Computed values

DFT (r2SCAN) predicts that Na₃MnH₈ (sodium manganese hydride) (I4̄2m) has a first-order pressure coefficient of the electronic gap of 38.7 meV/GPa, a computed V(dE_g/dV) of -1.50 eV, a computed direct band gap deformation potential ∂Eg,dir/∂ln V of -2.13 eV and a bulk modulus (K) of 38.8 GPa.